DFT results

ScAu4ZnAl2 in R-3m, No. 166 / DFT (r2SCAN) / ρλ product along the least favorable axis: 12.2 ×10⁻¹⁶ Ω m²
Rb4Te2S5 in Cm, No. 8 / hybrid DFT (HSE06) / computed smallest direct gap: 2.24 eV / computed energy gap including spin-orbit interaction: 2.16 eV / computed min. direct gap (incl. SOC): 2.24 eV
Na(NH3)2Br in C2/c, No. 15 / r2SCAN+rVV10 shifted to the HSE06 gap / absorption threshold for vertical transitions at α = 1 μm⁻¹: 5.45 eV / computed offset of the absorption onset above the band gap: 0.16 eV / absorption threshold for vertical transitions at α = 10 μm⁻¹: 6.10 eV / absorption coefficient at 589 nm from direct transitions: 0.00 per μm / maximum theoretical PV efficiency for a 0.5-micrometer-thick absorber (direct absorption only): 0.0 %
C14H28CoN2O12 in P-1, No. 2 / r2SCAN+U+rVV10 shifted to the HSE06 gap / static refractive index n(0): 1.68 / optical dielectric constant: 2.83 / optical constant n at 589 nm: 1.72 / long-wavelength birefringence: 0.327 / birefringence at 589 nm: 0.388 / Abbe number: 19
VSi in P213 / DFT (r2SCAN) / elastic modulus c11: 317 GPa / elastic modulus c12: 126 GPa / elastic modulus c44: 79.3 GPa
LaCr3Ti4O12 in Im-3, No. 204 / r2SCAN+U / wavelength of the reflectance dip: 470 nm / R at the reflectance dip: 14 %
CaRhGa2 in Pnma, No. 62 / DFT (r2SCAN) / formation energy per atom: -0.72 eV atom⁻¹
GaVO4 in I-4, No. 82 / DFT (r2SCAN) / shear modulus G: 9.9 GPa / E-modulus: 22.0 GPa / Poisson's coefficient ν: 0.11 / density ρ: 2.63 g/cm^3 / bulk modulus (K): 8.0 GPa / A^U: 2.6